Calculated properties

With HISS, we obtain for the (112̄0) InHgPSe surface in #160 (8.4 Å film) a conduction band minimum below the vacuum level of 4.11 eV.

Calculations on the (010) surface of Ga3Al2NP4 in Cm (3.7 Å film) with PBEsol+D3(BJ) yield a conduction band minimum below the vacuum level of 3.46 eV.

With DFT (r2SCAN), we obtain for the (010) surface of Ge2Bi2Se5 in Cm (8.6 Å film) a conduction band minimum below the vacuum level of 4.34 eV.

Calculations on an ultrathin sheet of ordered Sn₀.₅Ge₀.₅S₀.₅Se₁.₅ in #8 (1 layer) with HSE06+D3(BJ) (remark: doubtful) yield a conduction band minimum below the vacuum level of 5.30 eV.

With hybrid DFT (HSE06), we obtain for the (101) facet of lanthanum nickel oxide La₂Ni₂O₅ in #84 (8.3 Å film) a conduction band minimum below the vacuum level of 2.78 eV.

With hybrid DFT (HSE06), we obtain for the (112̄0) ordered Mg₀.₂₅Zn₀.₇₅S₀.₂₅Se₀.₇₅ surface in #156 (6.0 Å film) a conduction band minimum below the vacuum level of 3.15 eV.

With BEEF-vdW, we obtain for the (112̄0) ordered Sr₀.₅Ca₀.₅ZnSi surface in #164 (8.4 Å film) a conduction band minimum below the vacuum level of 3.32 eV.

With DFT (r2SCAN), we obtain for the (010) copper germanate surface in #14 (6.8 Å film) a conduction band minimum below the vacuum level of 5.92 eV.